Simulation summary

r²SCAN+rVV10 predicts that the point defect Va_In^0 (site 3 of 4) in In7As5Sb2 in I-4m2 (28-atom cell, from the pure elements) (remark: doubtful: it includes the strain energy of another functional's geometry) has a defect formation energy of 2.87 eV.
v2-sregTM gives the point defect Va_Ru^0 in RuNb3 in Pm-3n (32-atom cell) a density of states within about 0.4 eV of the Fermi level of 0.869 states/eV per atom.
r²SCAN gives the point defect Ag_In in rock-salt InP in Fm-3m (6.25% Ag) a density of states within about 0.4 eV of the Fermi level of 0.423 states/eV per atom.
r²SCAN predicts that Sb substituting for P in Al2BP2As in I-4m2 (1 in 18) has a substitution energy of 1.25 eV.
r²SCAN predicts that Al4SnInNi8Y2 in C2/m has a bulk modulus of 91 GPa.
GGA-PBEsol gives Zn3RuHf4 in P4/mmm a bulk modulus of 144 GPa.
HSE06 gives the point defect Cu_Cd in ordered Cd0.2Zn0.8O in I-4m2 (1 in 5) (remark: doubtful) a theoretical widest gap near the Fermi level of 1.892 eV.
GGA-PBEsol gives the (100) surface of MgBaS2 in Pnma (7.1 Å film) a theoretical band gap of 1.54 eV.
HSEsol predicts that MoSCl3 in P-1 has a theoretical widest gap near the Fermi level of 2.313 eV, a theoretical gap between filled and empty levels of 2.313 eV and a largest spin moment on one atom of 0.776 μB.
HSE06 gives Ge substituting for Si in SiO2 in Pnnm (1 in 16) (remark: doubtful: two programs disagree under PBEsol) a lattice constant c of 8.668 Å and a mean distance from the doped site to its 4 nearest neighbours of 1.726 Å.
HSE06 predicts that the point defect Ca_Ba (13-fold site) in RhLaBa2 in P4/nmm (1 in 16) has a theoretical gap between filled and empty levels of 0.000 eV.
r²SCAN gives HfZrNi4Cu6 in Immm an energy of formation of -0.17 eV per atom.
GGA-PBEsol predicts that the point defect Au_V in VMgO3 in Cmcm (25% Au) has a net spin moment of the cell of 2 μB and a largest spin moment on one atom of 0.563 μB.
HSE06 gives IrBa3C3N3 in P6_3/m (remark: doubtful: it includes the strain energy of another functional's geometry) an energy of formation of -0.70 eV per atom.
GAM predicts that the (100) surface of ordered SrSe0.8Te0.2 in I4/m (5.0 Å film) (remark: doubtful: it includes the strain energy of another functional's geometry) has a surface energy of 0.43 J/m².
HSE06 predicts that the point defect W_Zn in ZnTe (1 in 16) has a theoretical gap between filled and empty levels of 1.248 eV.
LDA gives In2Al4P3As3 in P3m1 a theoretical widest gap near the Fermi level of 0.927 eV and a theoretical gap between filled and empty levels of 0.927 eV.
HSE06 predicts that the point defect Sn_Sb (next to 1 Al, 2 Ga and 1 In) in AlGa4InSb6 in P2 (1 in 24) (remark: doubtful: it includes the strain energy of another functional's geometry) has a substitution energy of 1.07 eV.
LDA gives FeNb8 in Fmmm a density of states within about 0.2 eV of the Fermi level of 1.011 states/eV per atom.
optB86b-vdW predicts that the point defect Va_Ga^0 in Al3GaP3Sb in P3m1 (32-atom cell, from the pure elements) (remark: doubtful: it includes the strain energy of another functional's geometry) has a defect formation energy of 3.05 eV.
GGA-PBEsol predicts that the point defect Mg_Co in L21 Co2FeGe (6.25% Mg) has a density of states within about 0.4 eV of the Fermi level of 1.028 states/eV per atom, a spin polarisation near the Fermi level of -63.87 %, a net spin moment of the cell of 41.72 μB and a largest spin moment on one atom of 2.815 μB.
r²SCAN gives Rb3CsGe2Cl6Br2 in Amm2 an energy of formation of -1.65 eV per atom.
r²SCAN gives Sc3Zr in P-6m2 a lattice constant a of 3.305 Å, a lattice constant c of 10.35 Å, a density of 3.835 g/cm³, a mean distance to the nearest neighbour of 3.192 Å and a shortest distance between two atoms of 3.170 Å.
LDA predicts that Sr2CN2F2 in P-3m1 has a volume of 15.8 Å³ per atom.